r2SCAN molecular dynamics gives one impact of a neutral 15 eV Ar atom on adsorbate-free amorphous InGaZnO4 (normal incidence, impact line 0.86 Å from an O atom 2.0 Å below the top and 1.02 Å from a Zn atom 2.0 Å below the top, slab at 0 K) (remark: the total energy wasn't well conserved; one trajectory, not a mean; a learned potential made the glass) a maximum E_recoil over all O atoms of the slab of 2.23 eV, a maximum E_recoil over all In atoms of the slab of 1.12 eV, a maximum E_recoil over all Ga atoms of the slab of 1.16 eV and a maximum E_recoil over all Zn atoms of the slab of 4.78 eV.